{"compound": "fluorite-type CoSi2", "space_group": "Fm-3m", "system": "cobalt-site vanadium", "method": "DFT-PBEsol", "remark": "not checked against measurements", "hydrostatic strain-induced shift in formation energy at ΔV/V = -1.5% [meV]": 126, "hydrostatic strain-induced shift in formation energy at ΔV/V = +1.5% [meV]": -125, "formation energy shift under -2% in-plane biaxial strain on (001), energetically preferred orientation [meV]": -80, "formation energy shift under +2% in-plane biaxial strain on (001), energetically preferred orientation [meV]": -501, "formation energy at -1% strain under [100] uniaxial stress relative to the unstrained crystal, energetically most favourable orientation [meV]": -105, "formation energy at +1% strain under [100] uniaxial stress relative to the unstrained crystal, energetically most favourable orientation [meV]": -82}
{"compound": "wurtzite GaN", "space_group": "P63mc", "system": "complex of nitrogen-site fluorine and gallium-site aluminum (F_N–Al_Ga), lowest formation energy configuration for each q", "method": "DFT-HSE06", "remark": "not checked against measurements", "formation energy relative to the unstrained crystal at -1.5% hydrostatic volume strain, defect charge 0 [meV]": 69, "formation energy relative to the unstrained crystal at +1.5% hydrostatic volume strain, defect charge 0 [meV]": -75, "formation energy at +2% (001) biaxial strain relative to the unstrained crystal, q = 0 [meV]": -24, "E_form(ε = -1%) − E_form(ε = 0), uniaxial σ ∥ [100], q = 0, lowest-energy orientation [meV]": -95, "E_form(ε = +1%) − E_form(ε = 0), uniaxial σ ∥ [100], q = 0, lowest-energy orientation [meV]": -41}
{"compound": "bixbyite In2O3", "space_group": "Ia-3", "system": "Al on In's site next to N on O's site, in its lowest form at each charge", "method": "DFT-HSE06", "remark": "not checked against measurements", "formation energy change ΔE_form at the VBM for defect charge +1 and a -1.5% hydrostatic change in cell volume [meV]": -143, "formation energy relative to the unstrained crystal at -2% biaxial strain in the (001) plane, most stable orientation, defect charge +1, Fermi energy at the valence band edge [meV]": -322, "ΔE_form (-1% strain, uniaxial stress ∥ [110], q = +1, E_F at VBM, most stable orientation) [meV]": -93, "ΔE_form (+1% strain, uniaxial stress ∥ [110], q = +1, E_F at VBM, most stable orientation) [meV]": -7}
{"compound": "MgO", "space_group": "Fm-3m", "system": "Li on Mg's site next to a vacancy of Mg, in its lowest form at each charge", "method": "DFT-HSE06", "remark": "the supercell may bias an open shell's anisotropy; not checked against measurements", "formation energy change ΔE_form at the VBM for defect charge -1 and a -1.5% hydrostatic change in cell volume [meV]": 32, "formation energy change ΔE_form at the VBM for defect charge -1 and a +1.5% hydrostatic change in cell volume [meV]": -43, "formation energy relative to the unstrained crystal at -2% biaxial strain in the (001) plane, most stable orientation, defect charge -1, Fermi energy at the valence band edge [meV]": -59, "ΔE_form (-1% strain, uniaxial stress ∥ [110], q = -1, E_F at VBM, most stable orientation) [meV]": -39, "ΔE_form (+1% strain, uniaxial stress ∥ [110], q = -1, E_F at VBM, most stable orientation) [meV]": -84}
{"compound": "InGaZnO4", "space_group": "P2/m", "system": "gallium-site iridium (Ir_Ga), ordered cation distribution, stable (not metastable) configuration for each charge state", "method": "DFT-HSE06", "remark": "not checked against measurements", "formation energy change ΔE_form at the VBM for defect charge +2 and a -1.5% hydrostatic change in cell volume [meV]": 164, "formation energy change ΔE_form at the VBM for defect charge +2 and a +1.5% hydrostatic change in cell volume [meV]": -156, "ΔE_form (-2% biaxial strain, (001) plane, q = +2, E_F at VBM) [meV]": -49, "ΔE_form (+2% biaxial strain, (001) plane, q = +2, E_F at VBM) [meV]": 7, "formation energy relative to the unstrained crystal at -1% strain under [100] uniaxial stress, charge +2, Fermi energy at the valence band edge [meV]": 15, "formation energy relative to the unstrained crystal at +1% strain under [100] uniaxial stress, charge +2, Fermi energy at the valence band edge [meV]": -18}
{"compound": "monoclinic HfO2", "space_group": "P21/c", "system": "C on O's site next to interstitial Cu, in its lowest form at each charge", "method": "DFT-HSE06", "remark": "not checked against measurements", "formation energy change ΔE_form at the VBM for defect charge -1 and a -1.5% hydrostatic change in cell volume [meV]": 257, "formation energy change ΔE_form at the VBM for defect charge -1 and a +1.5% hydrostatic change in cell volume [meV]": -224, "ΔE_form (-2% biaxial strain, (001) plane, q = -1, E_F at VBM) [meV]": 472, "ΔE_form (+2% biaxial strain, (001) plane, q = -1, E_F at VBM) [meV]": -387, "formation energy relative to the unstrained crystal at -1% strain under [100] uniaxial stress, charge -1, Fermi energy at the valence band edge [meV]": 126, "formation energy relative to the unstrained crystal at +1% strain under [100] uniaxial stress, charge -1, Fermi energy at the valence band edge [meV]": -116}
{"compound": "quartz (SiO2)", "space_group": "P3221", "system": "complex of silicon-site boron and silicon-site arsenic (B_Si–As_Si), lowest formation energy configuration for each q", "method": "DFT-HSE06", "remark": "the supercell may bias an open shell's anisotropy; not checked against measurements", "formation energy change ΔE_form at the VBM for defect charge +1 and a -1.5% hydrostatic change in cell volume [meV]": -71, "formation energy change ΔE_form at the VBM for defect charge +1 and a +1.5% hydrostatic change in cell volume [meV]": 76, "ΔE_form (-2% biaxial strain, (001) plane, q = +1, E_F at VBM) [meV]": -156, "ΔE_form (+2% biaxial strain, (001) plane, q = +1, E_F at VBM) [meV]": 184, "ΔE_form (-1% strain, uniaxial stress ∥ [100], q = +1, E_F at VBM, most stable orientation) [meV]": -42, "ΔE_form (+1% strain, uniaxial stress ∥ [100], q = +1, E_F at VBM, most stable orientation) [meV]": 48}
{"compound": "beta-Si3N4", "system": "silicon-site zinc (Zn_Si), lowest formation energy configuration for each q", "method": "DFT-HSE06", "remark": "the supercell may bias an open shell's anisotropy; not checked against measurements", "formation energy relative to the unstrained crystal at -1.5% hydrostatic volume strain, defect charge 0 [meV]": 221, "formation energy relative to the unstrained crystal at +1.5% hydrostatic volume strain, defect charge 0 [meV]": -222, "formation energy at -2% (001) biaxial strain relative to the unstrained crystal, q = 0 [meV]": 459, "formation energy at +2% (001) biaxial strain relative to the unstrained crystal, q = 0 [meV]": -522, "E_form(ε = -1%) − E_form(ε = 0), uniaxial σ ∥ [100], q = 0, lowest-energy orientation [meV]": 6, "E_form(ε = +1%) − E_form(ε = 0), uniaxial σ ∥ [100], q = 0, lowest-energy orientation [meV]": -138}
{"compound": "alpha-MoSi2", "space_group": "I4/mmm", "system": "molybdenum-site copper (Cu_Mo)", "method": "DFT-PBEsol", "remark": "not checked against measurements", "hydrostatic strain-induced shift in formation energy at ΔV/V = -1.5% [meV]": 5, "hydrostatic strain-induced shift in formation energy at ΔV/V = +1.5% [meV]": -12, "formation energy relative to the unstrained crystal at -2% biaxial strain in the (001) plane [meV]": 46, "formation energy relative to the unstrained crystal at +2% biaxial strain in the (001) plane [meV]": -146, "ΔE_f at -1% strain under uniaxial stress along [100] [meV]": 8, "ΔE_f at +1% strain under uniaxial stress along [100] [meV]": -28}
{"compound": "w-AlN", "system": "hydrogen interstitial defect (H_i), lowest formation energy configuration for each q", "method": "DFT-HSE06", "remark": "not checked against measurements", "formation energy change ΔE_form at the VBM for defect charge -1 and a -1.5% hydrostatic change in cell volume [meV]": 78, "formation energy change ΔE_form at the VBM for defect charge -1 and a +1.5% hydrostatic change in cell volume [meV]": -78, "ΔE_form (-2% biaxial strain, (001) plane, q = -1, E_F at VBM) [meV]": 210, "ΔE_form (+2% biaxial strain, (001) plane, q = -1, E_F at VBM) [meV]": -244, "formation energy relative to the unstrained crystal at -1% strain under [100] uniaxial stress, charge -1, Fermi energy at the valence band edge [meV]": 45, "formation energy relative to the unstrained crystal at +1% strain under [100] uniaxial stress, charge -1, Fermi energy at the valence band edge [meV]": -44}
{"compound": "4H-SiC", "space_group": "P63mc", "system": "interstitial Pt, in its lowest form at each charge", "method": "DFT-HSE06", "remark": "not checked against measurements", "formation energy relative to the unstrained crystal at -1.5% hydrostatic volume strain, defect charge 0 [meV]": 479, "formation energy relative to the unstrained crystal at +1.5% hydrostatic volume strain, defect charge 0 [meV]": -463, "formation energy at -2% (001) biaxial strain relative to the unstrained crystal, q = 0 [meV]": 1443, "E_form(ε = -1%) − E_form(ε = 0), uniaxial σ ∥ [100], q = 0, lowest-energy orientation [meV]": 192, "E_form(ε = +1%) − E_form(ε = 0), uniaxial σ ∥ [100], q = 0, lowest-energy orientation [meV]": -354}
{"compound": "c-Si", "system": "iron interstitial defect (Fe_i), lowest formation energy configuration for each q", "method": "DFT-HSE06", "formation energy change ΔE_form at the VBM for defect charge +1 and a -1.5% hydrostatic change in cell volume [meV]": 52, "formation energy change ΔE_form at the VBM for defect charge +1 and a +1.5% hydrostatic change in cell volume [meV]": -50, "formation energy relative to the unstrained crystal at -2% biaxial strain in the (001) plane, most stable orientation, defect charge +1, Fermi energy at the valence band edge [meV]": 182, "formation energy relative to the unstrained crystal at +2% biaxial strain in the (001) plane, most stable orientation, defect charge +1, Fermi energy at the valence band edge [meV]": 82, "ΔE_form (-1% strain, uniaxial stress ∥ [110], q = +1, E_F at VBM, most stable orientation) [meV]": 90, "ΔE_form (+1% strain, uniaxial stress ∥ [110], q = +1, E_F at VBM, most stable orientation) [meV]": 15}
{"compound": "β-Ga2O3", "system": "gallium-site yttrium (Y_Ga), lowest formation energy configuration for each q", "method": "DFT-HSE06", "remark": "not checked against measurements", "formation energy relative to the unstrained crystal at -1.5% hydrostatic volume strain, defect charge 0 [meV]": 220, "formation energy relative to the unstrained crystal at +1.5% hydrostatic volume strain, defect charge 0 [meV]": -217, "formation energy at -2% (001) biaxial strain relative to the unstrained crystal, q = 0 [meV]": 452, "formation energy at +2% (001) biaxial strain relative to the unstrained crystal, q = 0 [meV]": -463, "strain-induced shift in formation energy for charge state q = 0, uniaxial stress along [100], ε = -1% [meV]": 48, "strain-induced shift in formation energy for charge state q = 0, uniaxial stress along [100], ε = +1% [meV]": -48}
{"compound": "α-Al2O3", "space_group": "R-3c", "system": "vacancy of O next to interstitial H, in its lowest form at each charge", "method": "DFT-HSE06", "remark": "not checked against measurements", "formation energy change ΔE_form at the VBM for defect charge -1 and a -1.5% hydrostatic change in cell volume [meV]": 105, "formation energy change ΔE_form at the VBM for defect charge -1 and a +1.5% hydrostatic change in cell volume [meV]": -116, "ΔE_form (-2% biaxial strain, (001) plane, q = -1, E_F at VBM) [meV]": 314, "ΔE_form (+2% biaxial strain, (001) plane, q = -1, E_F at VBM) [meV]": -586, "ΔE_form (-1% strain, uniaxial stress ∥ [100], q = -1, E_F at VBM, most stable orientation) [meV]": -29, "ΔE_form (+1% strain, uniaxial stress ∥ [100], q = -1, E_F at VBM, most stable orientation) [meV]": -168}
{"compound": "wurtzite ZnO", "system": "zinc-site iron (Fe_Zn), lowest formation energy configuration for each q", "method": "DFT-HSE06", "remark": "not checked against measurements", "formation energy relative to the unstrained crystal at -1.5% hydrostatic volume strain, defect charge 0 [meV]": 19, "formation energy at -2% (001) biaxial strain relative to the unstrained crystal, q = 0 [meV]": 30, "E_form(ε = -1%) − E_form(ε = 0), uniaxial σ ∥ [100], q = 0, lowest-energy orientation [meV]": -2, "E_form(ε = +1%) − E_form(ε = 0), uniaxial σ ∥ [100], q = 0, lowest-energy orientation [meV]": -10}
{"compound": "L12 Al3Sc", "system": "aluminum-site silver (Ag_Al)", "method": "DFT-PBEsol", "remark": "not checked against measurements", "hydrostatic strain-induced shift in formation energy at ΔV/V = -1.5% [meV]": 15, "hydrostatic strain-induced shift in formation energy at ΔV/V = +1.5% [meV]": -14, "formation energy shift under -2% in-plane biaxial strain on (001), energetically preferred orientation [meV]": 13, "formation energy shift under +2% in-plane biaxial strain on (001), energetically preferred orientation [meV]": -57, "formation energy at -1% strain under [100] uniaxial stress relative to the unstrained crystal, energetically most favourable orientation [meV]": -8, "formation energy at +1% strain under [100] uniaxial stress relative to the unstrained crystal, energetically most favourable orientation [meV]": -13}
{"compound": "C", "space_group": "Fd-3m", "system": "Al on C's site next to O on C's site, in its lowest form at each charge", "method": "DFT-HSE06", "formation energy change ΔE_form at the VBM for defect charge +1 and a -1.5% hydrostatic change in cell volume [meV]": 466, "formation energy change ΔE_form at the VBM for defect charge +1 and a +1.5% hydrostatic change in cell volume [meV]": -458, "formation energy relative to the unstrained crystal at -2% biaxial strain in the (001) plane, most stable orientation, defect charge +1, Fermi energy at the valence band edge [meV]": 1206, "formation energy relative to the unstrained crystal at +2% biaxial strain in the (001) plane, most stable orientation, defect charge +1, Fermi energy at the valence band edge [meV]": -852, "ΔE_form (-1% strain, uniaxial stress ∥ [110], q = +1, E_F at VBM, most stable orientation) [meV]": 278, "ΔE_form (+1% strain, uniaxial stress ∥ [110], q = +1, E_F at VBM, most stable orientation) [meV]": -250}
{"compound": "HfZrO4", "space_group": "Pc", "system": "complex of a hydrogen interstitial defect and oxygen-site carbon (H_i–C_O), chemically ordered alloy, most stable configuration at every charge state", "method": "DFT-HSE06", "remark": "not checked against measurements", "formation energy change ΔE_form at the VBM for defect charge -3 and a -1.5% hydrostatic change in cell volume [meV]": 238, "formation energy change ΔE_form at the VBM for defect charge -3 and a +1.5% hydrostatic change in cell volume [meV]": -222, "ΔE_form (-2% biaxial strain, (001) plane, q = -3, E_F at VBM) [meV]": 206, "ΔE_form (+2% biaxial strain, (001) plane, q = -3, E_F at VBM) [meV]": -270, "formation energy relative to the unstrained crystal at -1% strain under [100] uniaxial stress, charge -3, Fermi energy at the valence band edge [meV]": -42, "formation energy relative to the unstrained crystal at +1% strain under [100] uniaxial stress, charge -3, Fermi energy at the valence band edge [meV]": 32}
{"compound": "θ-TaN", "system": "tantalum-site aluminum (Al_Ta)", "method": "DFT-PBEsol", "remark": "not checked against measurements", "hydrostatic strain-induced shift in formation energy at ΔV/V = -1.5% [meV]": -69, "hydrostatic strain-induced shift in formation energy at ΔV/V = +1.5% [meV]": 56, "formation energy relative to the unstrained crystal at -2% biaxial strain in the (001) plane [meV]": -190, "formation energy relative to the unstrained crystal at +2% biaxial strain in the (001) plane [meV]": 104, "ΔE_f at -1% strain under uniaxial stress along [100] [meV]": -22, "ΔE_f at +1% strain under uniaxial stress along [100] [meV]": 30}
{"compound": "rock salt TiN", "system": "nitrogen-site oxygen (O_N)", "method": "DFT-PBEsol", "remark": "not checked against measurements", "hydrostatic strain-induced shift in formation energy at ΔV/V = -1.5% [meV]": 23, "hydrostatic strain-induced shift in formation energy at ΔV/V = +1.5% [meV]": -24, "formation energy relative to the unstrained crystal at -2% biaxial strain in the (001) plane [meV]": 44, "formation energy relative to the unstrained crystal at +2% biaxial strain in the (001) plane [meV]": -60, "ΔE_f at -1% strain under uniaxial stress along [100] [meV]": 10, "ΔE_f at +1% strain under uniaxial stress along [100] [meV]": -11}
{"compound": "monoclinic ZrO2", "system": "complex of an oxygen interstitial and oxygen-site chlorine (O_i–Cl_O), lowest formation energy configuration for each q", "method": "DFT-HSE06", "remark": "not checked against measurements", "formation energy change ΔE_form at the VBM for defect charge +1 and a -1.5% hydrostatic change in cell volume [meV]": 110, "formation energy change ΔE_form at the VBM for defect charge +1 and a +1.5% hydrostatic change in cell volume [meV]": -144, "ΔE_form (-2% biaxial strain, (001) plane, q = +1, E_F at VBM) [meV]": 525, "ΔE_form (+2% biaxial strain, (001) plane, q = +1, E_F at VBM) [meV]": -458, "formation energy relative to the unstrained crystal at -1% strain under [100] uniaxial stress, charge +1, Fermi energy at the valence band edge [meV]": -14, "formation energy relative to the unstrained crystal at +1% strain under [100] uniaxial stress, charge +1, Fermi energy at the valence band edge [meV]": 7}
{"compound": "Ni", "space_group": "Fm-3m", "system": "Hf on Ni's site", "method": "RPBE", "remark": "this method missed its lab check", "hydrostatic strain-induced shift in formation energy at ΔV/V = -1.5% [meV]": 161, "hydrostatic strain-induced shift in formation energy at ΔV/V = +1.5% [meV]": -154, "formation energy relative to the unstrained crystal at -2% biaxial strain in the (111) plane [meV]": 316, "formation energy relative to the unstrained crystal at +2% biaxial strain in the (111) plane [meV]": -282, "ΔE_f at -1% strain under uniaxial stress along [100] [meV]": 30, "ΔE_f at +1% strain under uniaxial stress along [100] [meV]": -30}
{"compound": "zinc-blende AlAs", "space_group": "F-43m", "system": "Co on Al's site, in its lowest form at each charge", "method": "DFT-HSE06", "remark": "not checked against measurements", "formation energy change ΔE_form at the VBM for defect charge -1 and a -1.5% hydrostatic change in cell volume [meV]": -2, "formation energy change ΔE_form at the VBM for defect charge -1 and a +1.5% hydrostatic change in cell volume [meV]": 0, "formation energy relative to the unstrained crystal at -2% biaxial strain in the (001) plane, most stable orientation, defect charge -1, Fermi energy at the valence band edge [meV]": -85, "formation energy relative to the unstrained crystal at +2% biaxial strain in the (001) plane, most stable orientation, defect charge -1, Fermi energy at the valence band edge [meV]": -132, "ΔE_form (-1% strain, uniaxial stress ∥ [110], q = -1, E_F at VBM, most stable orientation) [meV]": -63, "ΔE_form (+1% strain, uniaxial stress ∥ [110], q = -1, E_F at VBM, most stable orientation) [meV]": -32}
{"compound": "rutile SnO2", "system": "oxygen vacancy (V_O), lowest formation energy configuration for each q", "method": "DFT-HSE06", "remark": "not checked against measurements", "formation energy change ΔE_form at the VBM for defect charge +2 and a -1.5% hydrostatic change in cell volume [meV]": 22, "formation energy change ΔE_form at the VBM for defect charge +2 and a +1.5% hydrostatic change in cell volume [meV]": -35, "ΔE_form (-2% biaxial strain, (001) plane, q = +2, E_F at VBM) [meV]": -101, "ΔE_form (+2% biaxial strain, (001) plane, q = +2, E_F at VBM) [meV]": -4, "formation energy relative to the unstrained crystal at -1% strain under [100] uniaxial stress, charge +2, Fermi energy at the valence band edge [meV]": -14, "formation energy relative to the unstrained crystal at +1% strain under [100] uniaxial stress, charge +2, Fermi energy at the valence band edge [meV]": -1}
{"compound": "rhombohedral perovskite LaAlO3", "system": "oxygen–lanthanum divacancy (V_O–V_La), lowest formation energy configuration for each q", "method": "DFT-HSE06", "remark": "rough, as the host's stress is far from linear; depends on the cell's size; not checked against measurements", "formation energy change ΔE_form at the VBM for defect charge +1 and a -1.5% hydrostatic change in cell volume [meV]": 39, "formation energy change ΔE_form at the VBM for defect charge +1 and a +1.5% hydrostatic change in cell volume [meV]": -64, "ΔE_form (+2% biaxial strain, (001) plane, q = +1, E_F at VBM) [meV]": 48, "ΔE_form (-1% strain, uniaxial stress ∥ [100], q = +1, E_F at VBM, most stable orientation) [meV]": 63, "ΔE_form (+1% strain, uniaxial stress ∥ [100], q = +1, E_F at VBM, most stable orientation) [meV]": 17}
{"compound": "zircon-type HfSiO4", "system": "complex of a hydrogen interstitial defect and silicon-site boron (H_i–B_Si), lowest formation energy configuration for each q", "method": "DFT-HSE06", "remark": "the pair may not be bound; not checked against measurements", "formation energy change ΔE_form at the VBM for defect charge -2 and a -1.5% hydrostatic change in cell volume [meV]": 64, "formation energy change ΔE_form at the VBM for defect charge -2 and a +1.5% hydrostatic change in cell volume [meV]": -81, "ΔE_form (-2% biaxial strain, (001) plane, q = -2, E_F at VBM) [meV]": -12, "ΔE_form (+2% biaxial strain, (001) plane, q = -2, E_F at VBM) [meV]": -79, "ΔE_form (-1% strain, uniaxial stress ∥ [100], q = -2, E_F at VBM, most stable orientation) [meV]": -28, "ΔE_form (+1% strain, uniaxial stress ∥ [100], q = -2, E_F at VBM, most stable orientation) [meV]": -46}
{"compound": "bcc Mo", "system": "substitutional germanium atom (Ge_Mo)", "method": "DFT-PBEsol", "remark": "this method missed its lab check", "hydrostatic strain-induced shift in formation energy at ΔV/V = -1.5% [meV]": -44, "hydrostatic strain-induced shift in formation energy at ΔV/V = +1.5% [meV]": 37, "formation energy relative to the unstrained crystal at -2% biaxial strain in the (110) plane [meV]": -79, "formation energy relative to the unstrained crystal at +2% biaxial strain in the (110) plane [meV]": 40, "ΔE_f at -1% strain under uniaxial stress along [100] [meV]": -20, "ΔE_f at +1% strain under uniaxial stress along [100] [meV]": 7}
{"compound": "zinc blende SiGe", "system": "carbon interstitial defect (C_i), chemically ordered alloy, most stable configuration at every charge state", "method": "DFT-HSE06", "remark": "not checked against measurements", "formation energy change ΔE_form at the VBM for defect charge +1 and a -1.5% hydrostatic change in cell volume [meV]": 87, "formation energy change ΔE_form at the VBM for defect charge +1 and a +1.5% hydrostatic change in cell volume [meV]": -85, "formation energy relative to the unstrained crystal at -2% biaxial strain in the (001) plane, most stable orientation, defect charge +1, Fermi energy at the valence band edge [meV]": -75, "formation energy relative to the unstrained crystal at +2% biaxial strain in the (001) plane, most stable orientation, defect charge +1, Fermi energy at the valence band edge [meV]": -140, "ΔE_form (-1% strain, uniaxial stress ∥ [110], q = +1, E_F at VBM, most stable orientation) [meV]": -27, "ΔE_form (+1% strain, uniaxial stress ∥ [110], q = +1, E_F at VBM, most stable orientation) [meV]": -35}
{"compound": "alpha-CaF2", "system": "complex of a hydrogen interstitial defect and fluorine-site oxygen (H_i–O_F), lowest formation energy configuration for each q", "method": "DFT-HSE06", "remark": "the pair may not be bound; not checked against measurements", "formation energy change ΔE_form at the VBM for defect charge +2 and a -1.5% hydrostatic change in cell volume [meV]": 137, "formation energy change ΔE_form at the VBM for defect charge +2 and a +1.5% hydrostatic change in cell volume [meV]": -138, "formation energy relative to the unstrained crystal at -2% biaxial strain in the (001) plane, most stable orientation, defect charge +2, Fermi energy at the valence band edge [meV]": 347, "formation energy relative to the unstrained crystal at +2% biaxial strain in the (001) plane, most stable orientation, defect charge +2, Fermi energy at the valence band edge [meV]": -117, "ΔE_form (-1% strain, uniaxial stress ∥ [110], q = +2, E_F at VBM, most stable orientation) [meV]": 36, "ΔE_form (+1% strain, uniaxial stress ∥ [110], q = +2, E_F at VBM, most stable orientation) [meV]": -32}
{"compound": "cuprite (Cu2O)", "system": "complex of a hydrogen interstitial defect and a hydrogen interstitial defect (H_i–H_i), lowest formation energy configuration for each q", "method": "DFT-HSE06", "remark": "not checked against measurements", "formation energy relative to the unstrained crystal at -1.5% hydrostatic volume strain, defect charge 0 [meV]": 152, "formation energy relative to the unstrained crystal at +1.5% hydrostatic volume strain, defect charge 0 [meV]": -184, "formation energy shift for q = 0 under -2% in-plane biaxial strain on (001), energetically preferred orientation [meV]": -48, "formation energy shift for q = 0 under +2% in-plane biaxial strain on (001), energetically preferred orientation [meV]": -133, "E_form(ε = -1%) − E_form(ε = 0), uniaxial σ ∥ [110], q = 0, lowest-energy orientation [meV]": -24, "E_form(ε = +1%) − E_form(ε = 0), uniaxial σ ∥ [110], q = 0, lowest-energy orientation [meV]": -53}
{"compound": "sinoite (Si2N2O)", "system": "complex of a nitrogen vacancy and oxygen-site fluorine (V_N–F_O), lowest formation energy configuration for each q", "method": "DFT-HSE06", "remark": "the supercell may bias an open shell's anisotropy; not checked against measurements", "formation energy change ΔE_form at the VBM for defect charge -1 and a -1.5% hydrostatic change in cell volume [meV]": -51, "formation energy change ΔE_form at the VBM for defect charge -1 and a +1.5% hydrostatic change in cell volume [meV]": 60, "ΔE_form (-2% biaxial strain, (001) plane, q = -1, E_F at VBM) [meV]": 36, "ΔE_form (+2% biaxial strain, (001) plane, q = -1, E_F at VBM) [meV]": -35, "formation energy relative to the unstrained crystal at -1% strain under [100] uniaxial stress, charge -1, Fermi energy at the valence band edge [meV]": -47, "formation energy relative to the unstrained crystal at +1% strain under [100] uniaxial stress, charge -1, Fermi energy at the valence band edge [meV]": 33}
{"compound": "hexagonal La2O3", "space_group": "P-3m1", "system": "vacancy of O, in its lowest form at each charge", "method": "DFT-HSE06", "remark": "not checked against measurements", "formation energy change ΔE_form at the VBM for defect charge +2 and a -1.5% hydrostatic change in cell volume [meV]": 41, "formation energy change ΔE_form at the VBM for defect charge +2 and a +1.5% hydrostatic change in cell volume [meV]": -50, "ΔE_form (-2% biaxial strain, (001) plane, q = +2, E_F at VBM) [meV]": 63, "ΔE_form (+2% biaxial strain, (001) plane, q = +2, E_F at VBM) [meV]": 69, "formation energy relative to the unstrained crystal at -1% strain under [100] uniaxial stress, charge +2, Fermi energy at the valence band edge [meV]": 66, "formation energy relative to the unstrained crystal at +1% strain under [100] uniaxial stress, charge +2, Fermi energy at the valence band edge [meV]": 26}